First-principles data

hexagonal gallium nitride, Li-Li pair (Li_Ga–Li_i), charge 0, spin 1/2, about Cs symmetry, nucleus: N with 4 Ga at 1.93 to 1.95 Å, 2.98 Å from the atom with the most spin, mean of 2 alike; HSE06; smallest-magnitude principal value of the ¹⁴N hyperfine tensor 0.56 MHz; nitrogen-14 hyperfine interaction tensor eigenvalue with the middle absolute value 0.61 MHz; ¹⁴N hyperfine A-tensor eigenvalue with the largest absolute value 10.0 MHz; core-polarization correction to the ¹⁴N Fermi-contact hyperfine coupling -3.08 MHz
hexagonal Al3Ir (P63/mmc, no. 194), free-standing 0.21 nm thick (11-20) film, 1 monolayer, 300 K, transport along [0001]; PBEsol on rescaled r2SCAN geometries (remark: not checked against measurements; partly reconstructed from the ideal cut); ballistic conductance per width G/W at -0.2 eV relative to the Fermi level 2.00 G₀/nm; ballistic conductance per width G/W at -0.1 eV relative to the Fermi level 2.85 G₀/nm; ballistic conductance per width G/W at +0.1 eV relative to the Fermi level 1.97 G₀/nm; ballistic conductance per width G/W at +0.2 eV relative to the Fermi level 2.06 G₀/nm
orthorhombic Al3Ni (Pnma, no. 62), rearranged defect that replaces one Al with N; r2SCAN; relaxation volume in a 192-site supercell -3.6 Å³; d_min(defect–Al) 1.84 Å; Bader charge on the N point-defect atom -2.53 e
TiSi2(131) surface step CH2CHCCH(ad) → CH2CHCC(ad) + H(ad) (Strukturbericht C54, Si/Ti-terminated, cell edges a < b < c); r2SCAN+rVV10//rev-vdW-DF2 (remark: the same calculation in rev-vdW-DF2 missed its lab check); reaction barrier measured from the adsorbed reactant 1.21 eV; energy of the activated complex relative to the reactant in the gas phase -2.53 eV
hexagonal rhenium (P63/mmc, no. 194), vacancy-assisted Ge migration, Re-site substitutional–vacancy pair, vacancy also on the Re site; r2SCAN; net atomic charge of Ge from Bader analysis, lowest-energy state -0.17 e; magnetic moment of Ge in the lowest-energy state 0 Bohr magnetons; defect relaxation volume in the ground state -4.8 Å³; minimum Ge-Re distance in the ground state 2.69 Å
rutile SnO2 (P42/mnm), Al on Sn's site next to N on O's site, charge -1, spin 1/2, about C2v symmetry, nucleus: Al with 5 O at 1.92 to 1.97 Å and 1 N at 2.03 Å, part of the defect, 2.03 Å from the atom with the most spin; HSE06 (remark: the isotropic part lacks core polarization); ²⁷Al principal hyperfine constant A_ii (smallest in magnitude) -23.1 MHz; intermediate-magnitude principal component of A(²⁷Al) -24.8 MHz; aluminum-27 A-tensor principal value with the largest magnitude -24.9 MHz
α-cristobalite SiO2 cut along the (101) plane and hydroxylated to 4.9 Q³ Si–OH groups per nm², etch step (*CH2)SiF(CH3)2 + HF(g) + NH3(g) → *CH3 + NH3(g) + SiF2(CH3)2(g) (HF breaking the last Si-C back bond, with NH3 as the proton's relay), 1.63 nm² supercell; transition-state theory on r2SCAN+rVV10 (remark: this method missed its lab check on barriers; a higher saddle may lie on the way); log₁₀[k(25 °C)/s⁻¹] for reaction from the adsorbed complex -15.2; log₁₀[k(250 °C)/s⁻¹] for reaction from the adsorbed complex -3.4; log₁₀[k(600 °C)/s⁻¹] for reaction from the adsorbed complex 2.9
a 4-atom Fe cluster on bare β-Si3N4(0001), lowest flat-lying form; r2SCAN+rVV10 (remark: the surface is metastable, as it has a lower form); minimum Fe-Fe interatomic distance in the cluster 2.40 Å; shortest adsorbate–N(surface) distance 1.90 Å; Q_Bader of the cluster 2.36 e; m_s of the cluster (Hirshfeld, net) 7.3 Bohr magnetons; energy to detach the cluster from the support with its shape held frozen (positive if bound) 13.71 eV
amorphous phase of In-Ga-Zn-O with 3:2:1 cation stoichiometry, In atom (bonded to 5 O; 3.87 Å from the defect) at interstitial H (charge +1; as a hydroxyl; nearest metals In at 2.6 Å, In at 2.6 Å, Ga at 2.6 Å, Ga at 2.7 Å and In at 3.0 Å); r2SCAN (remark: not checked against measurements; a learned potential made the glass; without the cell's charged background, about 0.2 eV higher per unit of positive charge; with the core hole its sign may differ); initial-state In 1s core-level binding energy shift relative to the In average in the defect-free film 0.03 eV; initial-state indium 1s core-electron binding energy minus that of the same atom without the defect 0.06 eV
bare Ir(111), O atom (in O3Ru; bonded to Ru, and to Ir of the surface; one of 2 alike) of the adsorbed product of the step RuO4 → RuO3* + O*, coverage 0.98 per nm²; RPBE ΔSCF on r2SCAN+rVV10 geometries (remark: its lab check passed, but had no case like this; the product may have lower forms); BE(O 1s) relative to the Fermi edge with single-line experimental calibration 529.80 eV
cubic Y2O3 (Ia-3), Ca on Y's site, in its lowest form at each charge; DD-r2SCAN (remark: not checked against measurements); minimum eigenvalue of the elastic dipole tensor P(q = -1), electron chemical potential at the VBM (positive for a defect that expands the host) 2.5 eV; middle eigenvalue of the elastic dipole tensor, charge state -1, E_F at the valence band maximum (positive for lattice expansion) 2.5 eV; highest elastic dipole principal value for the defect with charge -1, Fermi level at the top of the valence band (expansion positive) 3.7 eV
cubic boron arsenide, diffusion of B-site Zr via B vacancies, path: the lowest for long-range travel, charge -2; r2SCAN (remark: not checked against measurements); diffusion energy barrier 2.84 eV
Ga-Zn-O in the amorphous phase (Ga:Zn at. ratio 1:2), O atom (bonded to 4 Zn; 2.66 Å from the defect) at interstitial H (charge -1; as H on metal; nearest metals Zn at 1.7 Å, Zn at 1.8 Å, Zn at 1.9 Å, Zn at 2.6 Å and Zn at 3.3 Å); r2SCAN (remark: such values missed their lab check; a learned potential made the glass; usually not the lowest form at this charge); ¹⁷O quadrupolar coupling constant C_Q 2.57 MHz; asymmetry η_Q of the quadrupole coupling tensor 0.56
diamond cubic Si (Fd-3m), Te on Si's site next to interstitial Cl, in its lowest form at each charge; DD-r2SCAN; minimum eigenvalue of the elastic dipole tensor P(q = +1), electron chemical potential at the VBM (positive for a defect that expands the host) 10.8 eV; middle eigenvalue of the elastic dipole tensor, charge state +1, E_F at the valence band maximum (positive for lattice expansion) 13.3 eV; highest elastic dipole principal value for the defect with charge +1, Fermi level at the top of the valence band (expansion positive) 34.9 eV
Cu(111) (clean surface), N atom (bonded to 2 C and Ti, and to Cu of the surface; one of 2 alike) of intact adsorbed Ti(NMe2)4, surface concentration Γ = 0.67 nm⁻²; r2SCAN on r2SCAN+rVV10 geometries; Bader effective charge of nitrogen in the ground state -1.22 e; N Bader charge (core-hole state, incl. hole charge) -1.19 e; ΔN_Bader of the adsorbate (core-hole state minus ground state, overestimates charge transfer) 0.54
Mg3 cluster adsorbed on the bare WC(0001) surface with W termination, putative global minimum, unreacted with the surface; RPBE (remark: the same calculation in r2SCAN+rVV10 missed its lab check; a much lower form may have been missed; the program warned about an electronic state; the heaped form may be barely stable, or a saddle); average adatom–adatom binding energy per atom of the cluster, isolated-adatom reference (positive = attractive) 0.21 eV; energy cost of splitting off one atom as an isolated adatom 0.34 eV; E_form per atom (vs. bulk metal) -0.16 eV; average energy per atom needed to remove all atoms of the cluster from the surface to vacuum as free atoms 1.49 eV
gas-phase dissociative electron attachment e⁻ + TeMe(NHtBu) → TeMe⁻ + NHtBu; CCSD(T)//ωB97X-D3(BJ) (remark: not checked against measurements); thermochemical reaction threshold ΔE(0 K) 0.40 eV
ZrO2:(La,H) in the polar Pca2₁ phase, 3.12% cation-site La and 1.56% anion-site H, zero stress, single Zr31LaO63H SQS cell, homogeneous polarization switching with polar and spacer layers interchanged; PBEsol (remark: not checked against measurements); switching barrier E_b 47.0 meV per formula unit; energy difference between the reversed and initial states at fixed dopant positions 13.8 meV per formula unit; c-axis spontaneous polarization, half the polarization change on switching 52.3 μC/cm2
amorphous In-Ga-Zn oxide (In:Ga:Zn = 4:1:1), O atom (bonded to 3 In and 1 Ga; 2.66 Å from the defect) at an O vacancy with one H 2.9 Å away (charge -1; as H on metal; the missing O was bonded to 3 In and 1 Zn; the metals nearest to the vacant site are In at 1.9 Å, In at 2.1 Å, Zn at 2.2 Å, In at 2.2 Å and In at 3.6 Å); r2SCAN (remark: not checked against measurements; a learned potential made the glass; it may ionize in a larger cell; metals trap two of the electrons, and in HSE06 such forms are almost never as stable as charge +1; without the cell's charged background, about 0.2 eV higher per unit of positive charge; with the core hole its sign may differ); initial-state O 1s core-level binding energy shift relative to the O average in the defect-free film 0.47 eV; initial-state oxygen 1s core-electron binding energy minus that of the same atom without the defect -0.17 eV
H interstitial at the NiAl(110)/wurtzite AlN(000-1) CSL interface with N-terminated AlN, 1 solute per 0.93 nm², 8:11 surface unit cell match, twist angle 12.4°, AlN strain 3.7% and -2.7%; r2SCAN (remark: not checked against measurements; an idealized interface, with no sites tried inside the AlN); minimum segregation energy over all sites, referenced to an interstitial site in bulk NiAl (negative = attractive) -0.88 eV
first transition state in the aqueous cleavage of the Si-O bond of Si(OH)3-OSi(CH3)3 (a cluster model of a silylated oxide or low-k film) by HF with H3O⁺, 3 further explicit waters, etchant at 1 mol/L, its parts already together, associative path; at this point: Si-F forms and 3 H transfers; B3LYP-D4/C-PCM; r(Si–O_leaving) 1.611 Å; imaginary frequency (absolute value) 205 1/cm; forming Si–F bond distance 2.178 Å; angle between the incoming and leaving groups at the reaction center 85 degrees
amorphous In-Ga oxide (In:Ga = 2:1), O atom (bonded to 2 In and 1 Ga; 3.81 Å from the defect) at interstitial H (charge -1; as a hydroxyl; nearest metals In at 2.5 Å, Ga at 2.7 Å, In at 2.8 Å, In at 2.8 Å and Ga at 2.9 Å); HSE06 on r2SCAN geometries (remark: such values missed their lab check; a learned potential made the glass; it may ionize in a larger cell; metals trap two of the electrons, and in HSE06 such forms are almost never as stable as charge +1; includes a lasting rearrangement of the glass); ¹⁷O quadrupolar coupling constant C_Q 5.64 MHz
Cl transport along the coincidence interface of Rh(111) with TaN(0001) of WC type, N-terminated, 16:13 heterointerface supercell, azimuthal angle 13.9°, misfit strain of 1.5% and 1.5% accommodated in TaN; r2SCAN (remark: this method missed its lab check; an idealized interface); Cl_Rh–V_Rh pair migration barrier along [-101] 2.00 eV; Cl_Rh–V_Rh pair migration barrier along [1-21] 2.00 eV
the aqueous equilibrium [TiO(C2H4O2)(H2O)4]²⁺ + C2H4O2 ⇌ [TiO(C2H4O2)2(H2O)3]²⁺ + H2O, ligand, in any protonation state: acetate; ωB97M-V/SMD//B3LYP-D4 with no outer waters (remark: not checked against measurements, and ωB97M-V/SMD's mean absolute error on binding constants is 9.3 log units); logarithmic equilibrium constant log K at 25 °C -3.2; standard Gibbs free energy of reaction at 25 °C 18.2 kJ mol⁻¹